With hybrid DFT (HSE06), we obtain for the (10-10) surface of Mg2Ni3In (P63/mmc) (8.8 Å film) a theoretical band gap of 0.0 eV.
With hybrid DFT (HSE06), we obtain for the (110) surface of Sn3Te (P4/mmm) (6.1 Å film) (remark: doubtful) a density of states within about 0.2 eV of the Fermi level of 0.453 states/eV per atom.